Simulation summary

## 4H-carborundum, B on the C site complexed with B on the Si site, 4H polytype, charge -1, spin 1/2, on the hexagonal site of Si and the quasi-cubic site of C, about Cs symmetry, nucleus: C with 1 B at 1.70 Å and 3 Si at 1.90 to 1.91 Å, 2.92 Å from the atom with the most spin, mean of 2 alike
r2SCAN on HSE06 geometries results
remark: in a test radical the isotropic part was over 25% off the all-electron value
carbon-13 contact hyperfine coupling: 19.9 MHz
dipolar ¹³C hyperfine coupling constant T (A∥ = a_iso + 2T): 5.64 MHz